DFT results

- C18H22N2O6 (C2): r²SCAN + SOC spin-splitting energy ΔE (VB) 0.00 meV, magnitude of the conduction-band spin splitting 0.00 meV
- AgVWO6 (P-31c, no. 163): r²SCAN + SOC spin-splitting energy ΔE (VB) 0.00 meV, valence-band spin-splitting coefficient α 0.00 eV Å, magnitude of the conduction-band spin splitting 0.00 meV, conduction-band spin-splitting constant α 0.00 eV Å
- Rb3Nb2AsSe11 (Cc, no. 9): r²SCAN + SOC spin-splitting energy ΔE (VB) 20 meV, magnitude of the conduction-band spin splitting 2 meV
- Ag6Se2ClF (R3, no. 146): r²SCAN + SOC spin-splitting energy ΔE (VB) 35 meV, magnitude of the conduction-band spin splitting 0.00 meV, conduction-band spin-splitting constant α 0.06 eV Å
- C3H3F3NNaO3S (Pnma): r²SCAN + SOC spin-splitting energy ΔE (VB) 0.00 meV, valence-band spin-splitting coefficient α 0.00 eV Å, magnitude of the conduction-band spin splitting 0.00 meV, conduction-band spin-splitting constant α 0.00 eV Å
- C15H18O7 (P21, no. 4): r²SCAN + SOC spin-splitting energy ΔE (VB) 0.00 meV, magnitude of the conduction-band spin splitting 0.00 meV
- TlInICl (R3m, no. 160): r²SCAN + SOC spin-splitting energy ΔE (VB) 0.00 meV, valence-band spin-splitting coefficient α 0.09 eV Å, magnitude of the conduction-band spin splitting 170 meV, conduction-band spin-splitting constant α 0.83 eV Å
- NbS2Br2 (P-1, no. 2): r²SCAN + SOC spin-splitting energy ΔE (VB) 0.00 meV, valence-band spin-splitting coefficient α 0.00 eV Å, magnitude of the conduction-band spin splitting 0.00 meV, conduction-band spin-splitting constant α 0.00 eV Å
- K4(H2P2O7)2·H2O (C2/c): r²SCAN + SOC spin-splitting energy ΔE (VB) 0.00 meV, valence-band spin-splitting coefficient α 0.00 eV Å, magnitude of the conduction-band spin splitting 0.00 meV, conduction-band spin-splitting constant α 0.00 eV Å
- HgZnCr2O8 (P-3m1, no. 164): r²SCAN + SOC spin-splitting energy ΔE (VB) 0.00 meV, valence-band spin-splitting coefficient α 0.00 eV Å, magnitude of the conduction-band spin splitting 0.00 meV, conduction-band spin-splitting constant α 0.00 eV Å
- NaCa2ScTe4 (P2/m): r²SCAN + SOC spin-splitting energy ΔE (VB) 0.00 meV, valence-band spin-splitting coefficient α 0.00 eV Å, magnitude of the conduction-band spin splitting 0.00 meV, conduction-band spin-splitting constant α 0.00 eV Å
- Th2O(PO4)2 (Cmce, no. 64): r²SCAN + SOC spin-splitting energy ΔE (VB) 0.00 meV, valence-band spin-splitting coefficient α 0.00 eV Å, magnitude of the conduction-band spin splitting 0.00 meV, conduction-band spin-splitting constant α 0.00 eV Å
- ReSbOF10 (Cmmm, no. 65): r²SCAN + SOC spin-splitting energy ΔE (VB) 0.00 meV, valence-band spin-splitting coefficient α 0.00 eV Å, magnitude of the conduction-band spin splitting 0.00 meV, conduction-band spin-splitting constant α 0.00 eV Å
- BaCu2O2 (I41/amd, no. 141): r²SCAN + SOC spin-splitting energy ΔE (VB) 0.00 meV, valence-band spin-splitting coefficient α 0.00 eV Å, magnitude of the conduction-band spin splitting 0.00 meV, conduction-band spin-splitting constant α 0.00 eV Å
- beta-Ba3Ge4: r²SCAN + SOC spin-splitting energy ΔE (VB) 0.00 meV, valence-band spin-splitting coefficient α 0.00 eV Å, magnitude of the conduction-band spin splitting 0.00 meV, conduction-band spin-splitting constant α 0.00 eV Å
- Sr(OH)I·4H2O (P-1, no. 2): r²SCAN + SOC spin-splitting energy ΔE (VB) 0.00 meV, valence-band spin-splitting coefficient α 0.00 eV Å, magnitude of the conduction-band spin splitting 0.00 meV, conduction-band spin-splitting constant α 0.00 eV Å
- C14H6F8Si (C2/c, no. 15): r²SCAN + SOC spin-splitting energy ΔE (VB) 0.00 meV, valence-band spin-splitting coefficient α 0.00 eV Å, magnitude of the conduction-band spin splitting 0.00 meV, conduction-band spin-splitting constant α 0.00 eV Å
- MgF2 (Imma): r²SCAN + SOC spin-splitting energy ΔE (VB) 0.00 meV, valence-band spin-splitting coefficient α 0.00 eV Å, magnitude of the conduction-band spin splitting 0.00 meV, conduction-band spin-splitting constant α 0.00 eV Å
- Hg3(AsO4)Br (P213, no. 198): r²SCAN + SOC spin-splitting energy ΔE (VB) 47 meV, magnitude of the conduction-band spin splitting 5 meV
- TaCl4 (C2/m, no. 12): r²SCAN + SOC spin-splitting energy ΔE (VB) 0.00 meV, valence-band spin-splitting coefficient α 0.00 eV Å, magnitude of the conduction-band spin splitting 0.00 meV, conduction-band spin-splitting constant α 0.00 eV Å
- C8H10O4 (P-1, no. 2): r²SCAN + SOC spin-splitting energy ΔE (VB) 0.00 meV, valence-band spin-splitting coefficient α 0.00 eV Å, magnitude of the conduction-band spin splitting 0.00 meV, conduction-band spin-splitting constant α 0.00 eV Å
- NaNb3O8 (Pmmn, no. 59): r²SCAN + SOC spin-splitting energy ΔE (VB) 0.00 meV, valence-band spin-splitting coefficient α 0.00 eV Å, magnitude of the conduction-band spin splitting 0.00 meV, conduction-band spin-splitting constant α 0.00 eV Å
- Cs3LaSb2O6 (P-3m1, no. 164): r²SCAN + SOC spin-splitting energy ΔE (VB) 0.00 meV, valence-band spin-splitting coefficient α 0.00 eV Å, magnitude of the conduction-band spin splitting 0.00 meV, conduction-band spin-splitting constant α 0.00 eV Å
- KIn2Br3 (I4/mmm): r²SCAN + SOC spin-splitting energy ΔE (VB) 0.00 meV, valence-band spin-splitting coefficient α 0.00 eV Å, magnitude of the conduction-band spin splitting 0.00 meV, conduction-band spin-splitting constant α 0.00 eV Å